DFT results

1. orthorhombic NiScSi (Pnma, No. 62): linear response in r2SCAN total EPC strength 0.35